PBEsol gives the neutral point defect Si_Co (next to 1 Al and 7 Si) in Co3AlSi5 (P-1) (36-atom supercell, elemental reference states) a formation energy E_f of 1.42 eV.
TPSS gives a neutral H interstitial in GaAl5As6 (Pmm2) (24-atom cell, from the pure elements) (remark: doubtful: it includes the strain energy of another functional's geometry) a formation energy E_f of 1.68 eV.
PBEsol predicts that a neutral Sc vacancy in Sc2Zn2Sn (P4/mbm) (30-atom cell, from the pure elements) has a formation energy E_f of 3.02 eV.
HSE06 predicts that a neutral Ni vacancy in NiAgAl3 (R3m) (35-atom cell, from the pure elements) (remark: doubtful: it includes the strain energy of another functional's geometry) has a formation energy E_f of 0.88 eV.